With r2SCAN+rVV10, we obtain for the reaction Si-O + H2O → Si-OH + H-O of one molecule with one Si-O bond in SiO₂ (amorphous) (at one 1.63 Å bond picked as typical, with the attacked Si bonded to 4 O, and the leaving O to 2 Si at an angle of 126° to the bond, in the product) (remark: a learned potential made the glass) a r(Si_attacked–O_leaving) of 3.34 Å, a Si···O separation of the attacked centre and the guest molecule's O of 1.64 Å, a separation of the migrating hydrogen from the molecule-derived oxygen of 1.64 Å and a leaving O–transferred H separation of 0.98 Å. With r2SCAN+rVV10, we obtain for the reaction Si-O + H2S → Si-SH + H-O of one molecule with one Si-O bond in OSG (SiCOH) with two methyl groups per three Si atoms (modeled as Si₂₇C₁₈O₄₅H₅₄) (at one 1.62 Å bond picked as typical, with the attacked Si bonded to 4 O, and the leaving O to 2 Si at an angle of 139° to the bond, at the transition state) (remark: the glass is a bond-switching model) a r(Si_attacked–O_leaving) of 1.83 Å, a Si···S separation of the attacked centre and the guest molecule's S of 2.53 Å, a separation of the migrating hydrogen from the molecule-derived sulfur of 1.81 Å and a leaving O–transferred H separation of 1.07 Å.